elementary step CHN(C)CHCHN* → CHCHN* + CHNC* on CoSi2(110) with mixed Co/Si termination; harmonic transition-state theory on optB88-vdW//rev-vdW-DF2 (remark: the same calculation in rev-vdW-DF2 missed its lab check on barriers; the surface itself rearranges; the barrier may be far too high, as the path may not begin at the reactant's lowest pose); log10 of the forward rate constant in s⁻¹ at 200 °C: 6.0; log10 of the forward rate constant in s⁻¹ at 300 °C: 7.3; log10 of the forward rate constant in s⁻¹ at 400 °C: 8.2
the reaction Al(hfac)Cl2* → AlCl2* + hfac* on Al/Cu-terminated θ-CuAl2(101), hfac: hexafluoroacetylacetonate; harmonic transition-state theory on RPBE//rev-vdW-DF2 (remark: the surface itself rearranges; DFT didn't follow the whole path; the reactant is unbound in this method, so this means little); log10 of the forward rate constant in s⁻¹ at 200 °C: 2.4; log10 of the forward rate constant in s⁻¹ at 300 °C: 4.3; log10 of the forward rate constant in s⁻¹ at 400 °C: 5.6
RuCl2(CO)3* → RuCl(CO)3* + Cl* on CsCl-type RuSi(110), Ru/Si termination, 16.5 Ru per nm² precoverage, simulation cell of 0.97 nm² in the surface plane; harmonic transition-state theory on optB88-vdW//rev-vdW-DF2 (remark: the same calculation in rev-vdW-DF2 missed its lab check on clean surfaces' barriers; the program warned about an electronic state; an adsorbed state may be short-lived; it may split as it lands; no saddle, as the path falls straight to the products; may be too fast, as any rise to the separated fragments isn't counted; further bonds break past the saddle); log10 of the forward rate constant in s⁻¹ at 200 °C: 11.7; log10 of the forward rate constant in s⁻¹ at 300 °C: 11.7; log10 of the forward rate constant in s⁻¹ at 400 °C: 11.8
SiH2I2(ads) → SiHI2(ads) + H(ads) on MoSi2(112) (tetragonal, Si termination, F precoverage 14.5 nm⁻²), simulation cell of 1.24 nm² in the surface plane; harmonic transition-state theory on rev-vdW-DF2 (remark: this method missed its lab check on clean surfaces' barriers; the surface itself rearranges; an adsorbed state may be short-lived; the layer has a lower arrangement that the search missed; the layer rearranges into a higher form than its reference, and a lower one may exist; may include a further rebuilding of the surface); log10 of the forward rate constant in s⁻¹ at 200 °C: -0.4; log10 of the forward rate constant in s⁻¹ at 300 °C: 1.8; log10 of the forward rate constant in s⁻¹ at 400 °C: 3.4